{"compound": "(012) K2MgSiO4 surface", "space_group": "Pca21, #29", "method": "r2SCAN", "E_surf [J m-2]": 0.77}
{"compound": "(201) Zr6RuO surface", "space_group": "Pmc21, #26", "method": "r2SCAN", "E_surf [J m-2]": 1.75}